* Au2Ti3Zr3 (R32): PBEsol elastic constant C33 211.7 GPa, elastic constant C44 76.62 GPa, Poisson's ratio (Hill average) 0.292, longitudinal speed of sound in a polycrystal 4.956 km/s, transverse speed of sound in a polycrystal 2.686 km/s, elastic Debye temperature 339.5 K
* CaAu4ZnIn (I-4m2): PBEsol (remark: without LO-TO splitting) highest zone-center phonon 215 cm-1